{"formula": "Y5In", "sg": "Cmmm", "xc": "r²SCAN", "Y 4d contribution to N(E_F) in states per eV per Y atom": 1.06, "In 5s contribution to N(E_F) in states per eV per In atom": 0.012, "In 5p contribution to N(E_F) in states per eV per In atom": 0.24}
{"formula": "LaPdGa", "sg": "Pnma", "xc": "r²SCAN", "La 5d contribution to N(E_F) in states per eV per La atom": 0.56, "La 4f contribution to N(E_F) in states per eV per La atom": 0.078, "Pd 4d contribution to N(E_F) in states per eV per Pd atom": 0.12, "Ga 4s contribution to N(E_F) in states per eV per Ga atom": 0.039, "Ga 4p contribution to N(E_F) in states per eV per Ga atom": 0.43}